At the rev-vdW-DF2 level, the surface reaction cyclo[C(CH)CCHCHCH](ads) → CHCCHCHCHC(ads) on IrSi(011) with Si termination (b < a < c setting) (remark: a much lower path may exist) shows a C–C separation in the transition state of the bond undergoing scission of 1.97 Å, a magnitude of the TS imaginary frequency with the slab atoms held fixed of 292 cm⁻¹, a net atomic Bader charges summed over the adsorbate in the transition state of -2.15 e and a zero-point energy contribution to the forward activation barrier of -0.10 eV.
At the r2SCAN+rVV10 level, a t-ZrO2 (110) slab in vacuum (P42/nmc, 6 cation layers) (indexed on a 3.6 × 3.6 × 5.2 Å cell, with 1 NH3 taken up on each face per 26 Å² cell) (remark: not checked against measurements; it may have no barrier to the lower form; sensitive to the arrangement of H; only metastable) shows an average cation–OH bond length for OH coordinated to 2 cations on the lower-vacuum-level face of 2.14 Å and an average Bader charge of OH bonded to 2 cations on the surface with the lower vacuum level of -0.67 e.
At the DFT (PBEsol) level, Rh_2 supported on non-terminated Si(100) with a p(2×2) buckled-dimer structure (lowest form found, including any reaction with the surface) (remark: the same calculation in r2SCAN+rVV10 missed its lab check; an atom lies within the surface; includes the cost of raising sunken adatoms to the surface; it reacts with the surface, and a lower structure may well be missing) shows an average adatom–adatom binding energy per atom of the cluster, isolated-adatom reference (positive = attractive) of -0.03 eV.
According to DFT (r2SCAN), interstitial H at the Σ5 (310)[001] symmetric tilt grain boundary in fluorite NiSi2 (most stable site, one solute atom per 0.92 nm²) has a nearest Ni neighbour distance from the H solute of 1.57 Å, a nearest Si neighbour distance from the H solute of 1.79 Å, a H solute charge from Bader analysis of -0.32 e and a Voronoi volume of the H solute of 11.0 Å³.
At the r2SCAN+rVV10 level, Ir_2 on O-terminated TiN(111), O filling every site of the next N layer (unreacted with the surface) (remark: this method missed its lab check; rests on an intact structure that is metastable against reacting with the surface; an idealized termination) shows an energy of the heaped or upright form less the flat-lying form of 0.32 eV.
At the HSE06-D3//r2SCAN+rVV10 level, WCl6 adsorbed on amorphous HfO2 with 6.7 OH per nm² (coverage 0.84 per nm², reacted: split into WCl5 (on Hf and O) and Cl (on Hf), 1 W-Cl bond opened) (remark: not checked against measurements; one small patch, and a learned potential made the glass; other products may be lower) shows a reactive adsorption energy from the gas (negative if exothermic) of -3.03 eV.
At the PBEsol ΔSCF on r2SCAN+rVV10 geometries level, a Xe atom (no bond to the surface) of reacted XeF2 (split into Xe (with no bond to the surface), F (on Si) and CH3F (with CH3 from the slab, with no bond to the surface)) on α-cristobalite SiO2(101) with 2.4 OSiMe3 and 2.4 OH per nm² (coverage 0.61 per nm²) (remark: not checked against measurements; one of several forms of this termination; other products may be lower) shows a Xe 3d5/2 core-level shift with respect to Xe bound to 2 F atoms in gaseous XeF2 of -4.33 eV.
At the ωB97X-D3(BJ) level, the gas-phase oxidative addition Ru(C2H5)Cp(CO) + H2 → RuH2(C2H5)Cp(CO) (remark: a species has a lower, rearranged form) shows a distance between the formerly bonded H atoms in the product of 2.73 Å, a Mayer bond order between the formerly bonded H atoms in the product of 0.00, a length of the newly formed Ru–H bond in the product of 1.57 Å and a Ru Hirshfeld charge (product) of 0.32 e.
At the r2SCAN+rVV10 level, Zn and Ti co-doped wurtzite AlN (16.7% and 16.7% of cation sites, respectively) ((0001) film at -2% biaxial strain, one quasi-random Al32Zn8Ti8N48 cell) (remark: the same calculation in HSE06 missed its lab check) shows a theoretical energy gap (counting any defect levels) of 1.44 eV.
According to rev-vdW-DF2, InMe3 adsorbed on bare Ni(111) (coverage 1.20 per nm², reacted: split into InCH3 (on Ni) and 2 × CH3 (on Ni), 2 In-C bonds opened) (remark: the same calculation in r2SCAN+rVV10 missed its lab check; other products may be lower) has a reactive adsorption energy from the gas (negative if exothermic) of -2.98 eV.
At the hybrid DFT (HSE06) level, an O vacancy (charge +1; the missing O was bonded to 3 In and 1 Ga; nearest metals Ga at 1.5 Å, In at 1.9 Å, In at 2.3 Å, In at 2.9 Å and Ga at 3.7 Å) in amorphous In-Ga-Zn-O (In:Ga:Zn = 3:2:1) (remark: not checked against measurements; a learned potential made the glass) shows a relative energy referenced to the average of the two adjacent charge states (if positive, not stable at any Fermi level) of 0.84 eV.
According to DFT (PBEsol), hafnium-doped wurtzite Al0.75Sc0.25N (6.25% of the cation sites) with 2.08% compensating cation vacancies ((0001) film at -3% biaxial strain, one quasi-random Al32Sc12Hf3N48 cell) (remark: the same calculation in r2SCAN+rVV10 missed its lab check) has an ε_∞,⊥ of 5.42 and an ε_∞,∥ of 5.74.
At the CCSD(T)//ωB97X-D3(BJ) level, the electron-attachment-induced cleavage of vapor-phase MoF4Cl into neutral MoF4 and the atomic chlorine anion (remark: not checked against measurements; some of this molecule's thresholds have a large triples correction) shows a thermochemical threshold at 0 K of -0.88 eV.
According to r2SCAN+rVV10, Si substituting for Cu at the coincidence interface of Al-terminated θ-CuAl2(001) with two sheets of graphene (one solute atom per 1.08 nm², matched at 3:20 surface cells, rotated by 15°, graphene strained by 3.5% and -0.4%) (remark: the same calculation in r2SCAN missed its lab check; an idealized interface, with no sites tried inside the graphene) has a Rice-Wang change in work of separation per solute atom, solute on the CuAl2 fracture surface (negative if embrittling) of 0.00 eV and a segregation-induced change in W_sep per unit area (solute staying on the CuAl2 fracture surface) of 0.00 J m-2.
At the DFT (r2SCAN) level, C on Si's site next to interstitial H in beta-Si3N4 (P63/m) (charge -1, Cs symmetry, local vibrational mode: the 2nd highest of 4 found about its light atoms, a bend or wag of H across its bond to C) (remark: the defect has a further local mode, which wasn't calculated) shows a harmonic isotope shift ν(¹³C) − ν(¹²C) for substitution of the defect C atom of -1.8 cm⁻¹ and a harmonic ¹⁴N → ¹⁵N isotope shift for an N atom 1.48 Å from the defect C atom of -1.3 cm⁻¹.
At the r2SCAN+rVV10//rev-vdW-DF2 level, the sublimation BeCl2(s) → BeCl2(g) (chain structure, space group Ibam, 2 formula units per primitive cell) (remark: the same calculation in rev-vdW-DF2 missed its lab check on differences between like compounds) shows a static-lattice sublimation energy of 135.3 kJ mol⁻¹ and a Δ_subH at 298 K of 132.2 kJ mol⁻¹.